Simulation summary

B3LYP-D4/C-PCM with no outer waters predicts that aqueous [Ru(C6H6NO6)(H2O)2] (octahedral, doublet, ligand bound by 1 amine N and 3 carboxyl O; ligand, in any protonation state: nitrilotriacetate) has a d$_{min}$(Ru–O_carboxyl) of 1.973 Å, a longest Ru–O(carboxyl) bond length of 2.031 Å, a Ru-N(amino) bond length of 2.048 Å, a shortest bond distance between ruthenium and an aqua ligand of 2.117 Å and a maximum Ru–O distance to coordinated water of 2.161 Å.